Computed values

- IrSn$_8$ (#189): r2SCAN+rVV10 atomic volume 25 Å³/atom
- Ir$_2$NiRu$_5$ (#166): GGA-PBEsol density of states N(E) averaged over approximately E$_F$ ± 0.2 eV 1.499 states/eV per atom
- AlCuSe$_2$ (#31): HSE (remark: doubtful) computed E$_g$ (direct) 0.959 eV [measured: AlCuSe2 (I-42d): band gap 2.6 eV]
- CuPt (#221): vdW-DF3-opt1 density of states N(E) averaged over approximately E$_F$ ± 0.2 eV 1.273 states/eV per atom, ⟨v$_F$⟩ 2.896 10⁵ m/s
- LaPdZn (#62), +1% strain applied along the [001] axis: HSE12s computed band-gap energy 0.0 eV
- InO$_6$ScY$_2$ (#148): GGA-PBEsol E$_{form}$ -3.1 eV/atom
- C2H6N10O2 (P-1), +2% biaxial strain in the (001) plane, other dimensions held: HSE06+D3 computed band-gap energy 4.7 eV
- Co$_3$Ru$_3$TiW (#115), -1% biaxial strain parallel to (100): MACE-MPA-0 (machine-learned potential) atomic volume 13 Å³/atom
- Pb2ZnHgTe4 (P2/m), at 1.5 GPa: HSE density of states N(E) averaged over approximately E$_F$ ± 0.2 eV 0.143 states/eV per atom
- FeIr$_2$Rh (#119): SevenNet-l3i5 (machine-learned potential) incompressibility 263 GPa
- CrO$_4$Sr (#62), constrained to the BaCrO$_4$ lattice: HSE median energy of optical transitions 7.627 eV
- Cr2B3 (Cmcm), -1% uniaxial strain along [010]: r²SCAN density of states N(E) averaged over approximately E$_F$ ± 0.2 eV 0.599 states/eV per atom, energy relative to the unstrained structure 1.487 meV per atom, applied uniaxial stress (σ > 0 for tension) -5.779 GPa
- GaPd$_6$Zr (#38): GGA-PBEsol (remark: doubtful: it relaxed to a cell whose proportions differ from the given one's by over 8%) atomic volume 15 Å³/atom
- Ca2Pd3AgGa4 (P-4m2): PET-OMAD-S (machine-learned potential) atomic volume 19 Å³/atom
- Ca$_2$Cu$_9$Sr (#166), -2% biaxial strain parallel to (0001): r²SCAN density of states N(E) averaged over approximately E$_F$ ± 0.4 eV 0.426 states/eV per atom, energy relative to the unstrained structure 5.502 meV per atom, mean in-plane stress σ$_∥$ (positive = tensile) -2.390 GPa
- CuIn$_2$Ni$_2$Sn (#187): GGA-PBEsol (remark: without LO-TO splitting) highest Γ-point phonon frequency 222 cm^-1